## MnCoFe$_{2}$Pt$_{4}$Pd$_{2}$Ni$_{2}$ (Pm, No. 6)
HSE06 results
calculated band gap: 0.00 eV

## WN2 (P6422)
HISS results
calculated band gap: 2.03 eV